## GeS2 in non-crystalline form, reaction Ge-S + H2 → Ge-H + H-S of one molecule with one Ge-S bond, initial state with the molecule next to one representative site: d(Ge–S) = 2.26 Å, ∠Ge–S–Ge = 82°, attacked Ge neighbors 4 S, leaving S neighbors 2 Ge
r²SCAN+rVV10 results
remark: a learned potential made the glass
distance between the attacked Ge and the leaving S: 2.26 angstrom
distance between the attacked Ge and the attacking H of the molecule: 3.61 angstrom
H···H distance (attacking atom of the molecule to transferred atom): 0.75 angstrom
r(leaving S···transferred H): 3.12 angstrom